Simulation summary

(0001) face of beta-Si3N4 carrying 6.0 NH2 sites and 6.0 NH sites per nm², band of the Si-C stretch of CH3 bonded to Si (mixed with the rock of CH3 bonded to Si; bend of NH bonded to two Si; one mode per cell) at the reacting site after the step N-H* + SiMe3Cl → N-SiMe3* + HCl, simulation cell of 1.5 nm²
functional: rev-vdW-DF2
remark: not checked against measurements; the product may have lower forms; less sure, as it couples to atoms that were held
absolute IR intensity A per cell (E-field perpendicular to the surface): 5.1 km/mol

a-SiO2 (4.1 OH/nm²), band of the bend of OH bonded to Si (the higher in wavenumber of 2 such; one mode per cell) at the reacting site before the step O-H* + O-SiH3* → (O)2SiH2* + H2 (earlier: SiH3(NiPr2) binds at O-H and loses NiPr2 as HNiPr2), simulation cell of 1.5 nm²
functional: PBEsol
remark: not checked against measurements; one small patch, and a learned potential made the glass; rough, from few k-points
IR intensity per cell summed over both in-plane directions: 170 km/mol

otherwise H-covered Si(001)-2×1, with its top layer of Ge, band of the scissor of BH2 bonded to two Ge (one mode per cell) at the reacting site after the step B2H6(g) → BH3* + BH3(g) (at the two atoms of one dimer (bare Ge and bare Ge)), simulation cell of 2.4 nm²
functional: rev-vdW-DF2
remark: not checked against measurements; the product may have lower forms
absolute IR intensity A per cell (E-field perpendicular to the surface): 24 km/mol

hydroxylated α-Al2O3(0001), with 15.3 bridging OH per nm², band of the Al-O stretch of OH bonded to two Al (one mode per cell) at the reacting site after the step O-H* + MoCl5 → O-MoCl4* + HCl, 1.4 nm² cell
functional: rev-vdW-DF2
remark: not checked against measurements; the product may have lower forms; less sure, as it couples to atoms that were held
absolute IR intensity A per cell (E-field perpendicular to the surface): 0.3 km/mol

otherwise H-terminated Ge(110), band of the bend of SH bonded to Ge (one mode per cell) at the reacting site after the step H2S(g) → SH* + H* (at two bonded surface atoms (bare Ge and bare Ge)), simulation cell of 1.4 nm²
functional: PBEsol
remark: not checked against measurements; the product may have lower forms
absolute IR intensity A per cell (E-field perpendicular to the surface): 0.3 km/mol

OH-covered monoclinic HfO2(-111) (2.3 terminal OH nm⁻², 2.3 bridging OH nm⁻²), band of the bend of CH bonded to two C (mixed with the C-C stretch of CH bonded to two C; the highest in wavenumber of 9 such; one mode per cell) at the reacting site after the step OH* + aniline → NHPh* + H2O, simulation cell of 1.3 nm²
functional: r2SCAN+rVV10
remark: not checked against measurements; the product may have lower forms
absolute IR intensity A per cell (E-field perpendicular to the surface): 17 km/mol

diamond (111) face with all top-layer carbon atoms singly terminated by hydrogen, band of the symmetric C-H stretch of CH3 bonded to Si (3 modes per cell) at the reacting site after the step C-H* + SiMe3(NMe2) → C-SiMe3* + HNMe2, simulation cell of 0.9 nm²
functional: PBEsol
remark: not checked against measurements; the product may have lower forms; rough, from few k-points
IR intensity per cell summed over both in-plane directions: 6.7 km/mol